Simulation summary

Calculations on Mg on In's site next to Zn on In's site in bixbyite In2O3 in Ia-3 (charge -1, spin 1/2, on the In site with 6 O at a mean 2.18 Å and the In site with 6 O at a mean 2.19 Å, about C1 symmetry, nucleus: Mg with 6 O at 2.10 to 2.18 Å, part of the defect, 2.18 Å from the atom with the most spin) with r²SCAN on HSE06 geometries (remark: this charge is never the stable one) yield a ²⁵Mg NQCC of 5.36 MHz and a Voronoi spin population of the atom of -0.005 electrons. Calculations on the C_O-Mg_Hf complex in ordered Hf₀.₅Zr₀.₅O₂ in Pc (polar orthorhombic phase, Hf and Zr in alternate (001) planes, charge +1, spin 1/2, on the O site with 2 Hf and 1 Zr at a mean 2.11 Å, about C1 symmetry, nucleus: Mg with 6 O at 1.95 to 2.31 Å and 1 C at 2.23 Å, part of the defect, 2.23 Å from the atom with the most spin) with DD-PBE0 on HSE06 geometries (remark: this charge is never the stable one) yield a ²⁵Mg NQCC of -8.57 MHz and a Voronoi spin population of the atom of 0.019 electrons.